Formula & Space group & System & Theory & Remark & Result \\
\hline
Al$_{0.25}$Ga$_{0.75}$N(0001)–Al$_{2}$O$_{3}$ interface structure & - & Ga atom (bonded to 4 N at 1.95 to 1.97 Å; 1.6 Å into the Al0.25Ga0.75N from the interface at the N face (000-1) of Al0.25Ga0.75N) in a stack & PBEsol ΔSCF on HSE06 geometries & atoms' shifts narrowly missed their lab check; one small model of the interface; the glass has partly ordered & Ga 2p core-electron binding energy shift (ΔCEBE), with the Al$_{0.25}$Ga$_{0.75}$N interior average set to zero 0.07 eV; Ga 2p core-level shift in the initial-state approximation, referenced to the mean line inside the Al$_{0.25}$Ga$_{0.75}$N 0.02 eV; final-state (relaxation) component of the Ga 2p chemical shift referenced to the mean peak position inside the Al$_{0.25}$Ga$_{0.75}$N 0.05 eV \\
amorphous oxide of Ga and Zn in the atomic ratio 1:2 & - & O atom (bonded to 2 Ga and 2 Zn; 3.30 Å from the defect) at interstitial H (charge -1; as H on metal; nearest metals Zn at 1.6 Å, Zn at 1.7 Å, Zn at 2.9 Å, Ga at 3.0 Å and Zn at 3.2 Å) & HSE06 on r2SCAN geometries & such values missed their lab check; a learned potential made the glass; usually not the lowest form at this charge & ¹⁷O NMR quadrupolar coupling parameter C_Q 4.84 MHz \\
amorphous In-Ga-Zn oxide (In:Ga:Zn = 10:1:1) & - & In atom (bonded to 5 O; 3.84 Å from the defect) at interstitial H (charge +1; as a hydroxyl; nearest metals Ga at 2.4 Å, In at 2.6 Å, In at 2.9 Å, In at 3.1 Å and In at 3.3 Å) & HSE06 on r2SCAN geometries & such values missed their lab check, which had only other elements; a learned potential made the glass; includes a lasting rearrangement of the glass & nuclear quadrupole interaction constant C_Q(¹¹⁵In) 254 MHz \\
coincidence interface of Ir(111) with two sheets of graphene & - & 13:16 coincidence cell, 13.9° rotation, graphene strained -0.5% and -0.5% & r2SCAN+rVV10 & not checked against measurements; an idealized interface & work of separation for cleavage within the Ir, with its interfacial layer left attached 6.01 J/m^2 \\
Cr–PF$_{3}$ bond cleavage in gas-phase Cr(PF$_{3}$) & - & - & ωB97M-V//ωB97X-D3(BJ) & not checked against measurements & 0 K bond dissociation energy -0.02 eV \\
Hf(NEtMe)4 adsorbed on Si0.5Ge0.5(100)-(2×1), with one Cl on each dimer atom & - & adsorbed without dissociation, 0.41/nm² & HSE06-D3//r2SCAN+rVV10 & not checked against measurements; the gap nearly closes, so it's sensitive to the cell and method; one random arrangement of the alloy & adsorption energy E$_{ads}$ (negative = exothermic) -0.72 eV \\
a-InGaZnO (In:Ga:Zn = 5:1:3) & - & Zn atom (bonded to 4 O; to 5 O without the defect; 2.74 Å from the defect) at an O vacancy holding one H (charge -1; as H on metal; the missing O was bonded to 2 In, 1 Ga and 1 Zn; nearest metals In at 1.8 Å, In at 1.9 Å, In at 2.7 Å, In at 3.3 Å and Ga at 3.6 Å) & r2SCAN meta-GGA & such values missed their lab check; a learned potential made the glass; it may ionize in a larger cell; metals trap two of the electrons, and in HSE06 such forms are almost never as stable as charge +1; the sign means little, as η is near 1 & zinc-67 quadrupolar coupling C_Q -20.0 MHz; electric field gradient asymmetry parameter 0.90 \\
monoclinic (P21/c) HfO2 with Mg on 3.12% of the cation sites and compensating vacancies on 1.56% of the O sites & - & clamped to the polar phase's (111) plane at +2% biaxial strain, in its own lowest orientation, one quasi-random Hf31MgO63 cell & r2SCAN+rVV10 & not checked against measurements & short lattice constant of the pseudocubic cell 4.939 angstrom; intermediate pseudocubic lattice constant 5.093 angstrom; length of the longest pseudocubic cell edge 5.296 angstrom \\
a-InGaZnO$_{4}$ at a low density of 4.75 g/cm³ & - & Ga atom (neighbours O at 1.81, 1.82, 1.85 and 1.91 Å; nearest metal Ga at 3.10 Å), defect-free, melt-quenched sample 6 & r2SCAN ΔSCF & not checked against measurements; a learned potential made the glass & ΔBE(Ga 2p) relative to the Ga mean in the defect-free film -0.45 eV \\
isolated slab with 6 metal-atom layers built from bulk ferroelectric Pca21 ZrO$_{2}$ in the (100) orientation & - & bulk P along [001], 2 surface oxygen per face per 26 Å² cell replaced, each by 2 fluorine atoms & one-shot HSE06 on r2SCAN+rVV10 orbitals and geometries & not checked against measurements; the k-mesh can miss a band edge & EA (bulk band edge, mean of both faces) 4.51 eV \\
Ru(0001)-p(2×2)-O (θ = 1/4, hcp sites) & - & C atom (bonded to 3 H and C; one of 2 alike) of intact adsorbed tricarbonyl(2,3-dimethylbutadiene)ruthenium, coverage 0.99 × 10¹⁴ cm⁻² & RPBE ΔSCF on r2SCAN+rVV10 geometries & not checked against measurements; at best metastable, as a reacted form is lower; the hole is probably overscreened in this small cell & core-level C 1s binding-energy shift (relative to C bonded to 3 H and C in gaseous Ru(dmbd)(CO)3, after adding the adsorbate-free surface's work function) -0.81 eV \\
the gas-phase dissociative ionization e⁻ + IrF2Cl → IrFCl + F⁺ + 2 e⁻ & - & - & B2GP-PLYP-D3(BJ)//ωB97X-D3(BJ) & not checked against measurements & 0 K thermochemical threshold energy 20.64 eV \\
two-atom system of uncharged Mg and Ca in free space & - & lowest electronic state found, relative to the separated-atom limit & scalar-relativistic CCSD(T) & not checked against measurements; less sure, as one determinant describes the pair poorly & interaction energy ΔE$_{int}$ at 1.4 Å 18.98 eV; interaction energy ΔE$_{int}$ at 1.5 Å 14.21 eV; interaction energy ΔE$_{int}$ at 1.6 Å 11.01 eV; interaction energy ΔE$_{int}$ at 1.8 Å 7.209 eV; interaction energy ΔE$_{int}$ at 2.4 Å 2.285 eV; interaction energy ΔE$_{int}$ at 2.6 Å 1.383 eV \\
hexagonal La2O3 & P-3m1 & In migration by the vacancy mechanism, path: the lowest for long-range travel within one plane, on La's site, paired with a vacancy of La, charge -3 & DFT (PBEsol) & a rival form or path lies close; not checked against measurements & activation volume for migration (positive when the barrier increases with pressure) 2.4 Å^3; dE_m/dε for in-plane biaxial strain, (001) plane (ε > 0 in tension) 124 meV/%; lowest (signed) strain coefficient of the migration energy among orientations, under uniaxial tension along [100] -20 meV/%; upper limit over orientations of the slope of hopping barrier versus tensile strain, uniaxial loading along [100] 94 meV/% \\
SiI4 adsorbed on Si-terminated tetragonal MoSi2(112) & - & - & detailed balance with unit sticking on r2SCAN+rVV10//rev-vdW-DF2 & the same calculation in rev-vdW-DF2 missed its lab check on binding energies; an adsorbate has partly split; some starts fell apart, so it may be short-lived & lg(k$_{des}$/s⁻¹) at T = 200 °C -4.3; lg(k$_{des}$/s⁻¹) at T = 300 °C -0.8; lg(k$_{des}$/s⁻¹) at T = 400 °C 1.7 \\
the reaction Ni(CH2CHCH2)(Cp)* → Ni(Cp)* + CH2CHCH2* on Al/Ni-terminated NiAl(110) precovered with 12.8 Al per nm² & - & 0.94 nm² cell & r2SCAN+rVV10//rev-vdW-DF2 & the same calculation in rev-vdW-DF2 missed its lab check on clean surfaces' barriers; DFT didn't follow the whole path; it binds differently on the clean surface; the clean surface's value is doubtful & coverage-induced shift of the transition-state energy from its clean-surface value, both relative to the gas phase -0.78 eV \\
gas-phase reaction [InEtCl2]2 → 2 InEtCl2 & - & - & ωB97M-V//PBE0-D3(BJ) & - & ΔH$_{diss}$(298 K) 138.5 kJ mol⁻¹; ΔG (298 K, 1 bar) 79 kJ mol⁻¹; ΔG (500 K, 1 bar) 36 kJ mol⁻¹; ΔG (700 K, 1 bar) -6 kJ mol⁻¹ \\
gas-phase ion-pair formation e⁻ + WOCl4(SMe2) → WOCl3(SMe2)⁺ + Cl⁻ + e⁻ & - & - & PBE0-D3(BJ)//ωB97X-D3(BJ) & not checked against measurements & 0 K thermochemical threshold energy 6.44 eV \\
(Ca, Ta)-codoped AlN in the rocksalt structure (4.17% and 2.08% of cation sites, respectively) & - & unstressed, disorder represented by a single Al$_{45}$Ca$_{2}$TaN$_{48}$ quasirandom cell & r2SCAN+rVV10 & - & ECN(N) 5.9; mean bond length around N 2.035 angstrom \\
a-InGaZnO (In:Ga:Zn = 2:1:2) & - & Zn atom (bonded to 4 O; 3.69 Å from the defect) at an O vacancy holding one H (charge +1; as H on metal; the missing O was bonded to 2 Ga and 1 Zn; nearest metals Ga at 1.8 Å, Zn at 2.1 Å, Ga at 2.3 Å, Zn at 2.9 Å and In at 3.2 Å) & LAK on r2SCAN geometries & such values missed their lab check; a learned potential made the glass & zinc-67 quadrupolar coupling C_Q -21.2 MHz \\
non-crystalline SiO$_{2}$ carrying 4.1 Si-CH$_{3}$ terminations per nm² of surface & - & C atom (bonded to H, O and 2 C) of intact adsorbed AlMe2(OiPr), coverage 0.69 × 10¹⁴ cm⁻² & r2SCAN on r2SCAN+rVV10 geometries & one small patch, and a learned potential made the glass & Bader atomic charge q(C) in the electronic ground state 0.45 e; final-state partial charge on C from Bader analysis, including the charge of the core hole -0.60 e; screening electrons gained by the adsorbate with the core hole (Bader count, which overstates charge transfer) 0.13 \\
a-InGaZnO (In:Ga:Zn = 3:2:1) & - & O atom (bonded to 2 In, 1 Ga and 1 Zn; to 1 In, 1 Ga and 1 Zn without the defect; 3.04 Å from the defect) at an O vacancy holding two H (charge 0; as two H on metals; the missing O was bonded to 2 In and 1 Zn; nearest metals In at 2.0 Å, Zn at 2.3 Å, In at 2.4 Å, Ga at 2.8 Å and Ga at 3.4 Å) & LAK on r2SCAN geometries & such values missed their lab check; a learned potential made the glass & ¹⁷O NMR quadrupolar coupling parameter C_Q -2.95 MHz \\
carbon (C) & Fd$\bar{3}$m & [100] tensile test at a constant confining pressure of 8 GPa, other stresses relaxed, stress and strain measured from the hydrostatically compressed state & r2SCAN meta-GGA & - & transverse strain perpendicular to the loading direction and to [010] at 30% tensile strain 0.9 %; transverse strain perpendicular to the loading direction and to [010] at 32.5% tensile strain 1.3 %; transverse strain perpendicular to the loading direction and to [010] at 35% tensile strain 1.7 %; transverse strain perpendicular to the loading direction and to [010] at 37.5% tensile strain 2.2 %; transverse strain perpendicular to the loading direction and to [010] at 40% tensile strain 2.6 %; transverse strain perpendicular to the loading direction and to [010] at 42.5% tensile strain 2.9 % \\
the reactant complex of the gas-phase reaction HF + Si(O)(OSiH3)2 → SiF(OH)(OSiH3)2 & - & singlet; second reactant: a molecular model of a silanone, which is an Si=O; surface modeled: silica & ωB97X-D3(BJ) & - & relative entropy at 298 K and 1 bar (vs. separated reactants) -129.4 J/(mol K); total Hirshfeld charge of the reactant 1 fragment -0.11 e \\
NH$_{3}$* dissociation to NH$_{2}$* + H* on F/Mo(110) with 7.1 F atoms/nm² & - & in-plane cell area 1.12 nm² & harmonic transition-state theory on optB88-vdW//rev-vdW-DF2 & the same calculation in rev-vdW-DF2 missed its lab check on clean surfaces' barriers; the barrier may be too high, as the path starts above the reactants' lowest state; the layer rearranges into a higher form than its reference, and a lower one may exist & log10(k$_{f}$/s⁻¹) at 200 °C 3.2; log10(k$_{f}$/s⁻¹) at 300 °C 4.9; log10(k$_{f}$/s⁻¹) at 400 °C 6.1; log10 k$_{b}$ (s⁻¹ per site, unit coverages) at 300 °C 1.8 \\
N out-diffusion at the W(110) surface & - & N_sub → N_ads between lowest-energy sites, starting depth ≤ 2.15 Å, weakest-bound of 3 adatoms per cell (5.3 nm⁻²), the rest coadsorbed & RPBE + harmonic transition-state theory on rescaled rev-vdW-DF2 geometries and vibrations & not checked against measurements & log₁₀(k/s⁻¹) at 200 °C 5.1; log₁₀(k/s⁻¹) at 300 °C 6.4; log₁₀(k/s⁻¹) at 400 °C 7.4 \\
a-InGaZnO (In:Ga:Zn = 1:1:2) & - & O atom (bonded to 2 In and 2 Zn; 3.92 Å from the defect) at an O vacancy (charge +2; the missing O was bonded to 3 In and 1 Zn; nearest metals In at 2.1 Å, In at 2.2 Å, Zn at 2.4 Å, In at 2.8 Å and Zn at 3.5 Å) & r2SCAN meta-GGA & not checked against measurements; a learned potential made the glass; includes a lasting rearrangement of the glass; without the cell's charged background, about 0.2 eV higher per unit of positive charge; with the core hole its sign may differ & initial-state contribution to the O 1s binding energy shift from the average over O atoms in the defect-free film -0.15 eV; ΔE$_{B}$(O 1s, initial state) with respect to the same site in the defect-free cell -0.14 eV \\
amorphous oxide of In and Ga in the atomic ratio 1:1 & - & O atom (neighbours Ga at 1.85 Å (which has 4 O), Ga at 1.89 Å (4 O), In at 2.06 Å (4 O); 2.78 Å from the defect) at an O vacancy (charge +1; the missing O was bonded to 2 In and 1 Ga; nearest metals Ga at 2.0 Å, In at 2.1 Å, In at 2.2 Å, Ga at 3.7 Å and In at 3.7 Å) & LAK on r2SCAN geometries & not checked against measurements; a learned potential made the glass; this form is never the stable one in HSE06 & isotropic component of the ¹⁷O hyperfine tensor -57.6 MHz; oxygen-17 principal hyperfine parameter A of smallest magnitude -49.9 MHz; ¹⁷O HFC tensor principal value of intermediate magnitude -50.1 MHz; ¹⁷O hyperfine tensor eigenvalue of greatest magnitude -72.9 MHz \\
amorphous Ga2O3 & - & O atom (bonded to 3 Ga at 1.82 to 1.98 Å) (the lower in coupling of 2 such), defect-free, quenched sample 4 & r2SCAN with semicore states & such values missed their lab check; a learned potential made the glass & ¹⁷O NMR quadrupolar coupling parameter C_Q -5.84 MHz \\
cubic yttria & Ia$\bar{3}$ & Y vacancy (V$_{\mathrm{Y}}$), +2 charge state, spin-3/2, at the Y site with 6 O neighbors at an average distance of 2.28 Å, near-C2 symmetry & DD-PBE0 on HSE06 geometries & the state is in doubt; the ground state is unsure & sum of O atomic spin populations 3.03 electrons; sum of Y atomic spin populations -0.03 electrons \\
gas-phase dissociative ionization e⁻ + AsH2Me → AsH2 + CH3⁺ + 2 e⁻ & - & - & CCSD(T)//ωB97X-D3(BJ) & not checked against measurements & 0 K thermochemical threshold energy 12.42 eV \\
Sc-doped polar orthorhombic ZrO$_{2}$ (Pca2₁) with Sc on 6.25% of cation sites and charge-compensating vacancies on 1.56% of O sites & - & film orientation (111), biaxial strain -2%, one Zr$_{30}$Sc$_{2}$O$_{63}$ SQS, switching path: uniform, via Pbcm, oxygen through the cation planes & r2SCAN meta-GGA & the same calculation in r2SCAN+rVV10 missed its lab check; real films switch at far lower fields & intrinsic E$_{c}$ from the steepest slope of the path (forward) 14.6 MV/cm; theoretical intrinsic coercivity from the steepest slope of the polarization-reversal path, backward 14.1 MV/cm \\